Q: What does r2SCAN give for a Zn atom (neighbours O at 1.94, 2.00 and 2.00 Å; H at 1.61 Å; nearest metal Ga at 2.81 Å; 1.61 Å from the defect) at an O vacancy holding one H (charge -1; as H on metal; the missing O was bonded to 1 In, 1 Ga and 1 Zn; nearest metals In at 1.6 Å, Ga at 1.7 Å, Zn at 2.5 Å, Zn at 2.7 Å and Ga at 3.7 Å) in InGaZnO₄ with an amorphous structure (remark: such values missed their lab check; a learned potential made the glass; metals trap two of the electrons, and in HSE06 such forms are almost never as stable as charge +1)?
A: The C_Q(⁶⁷Zn) is 17.5 MHz and the EFG tensor asymmetry is 0.69.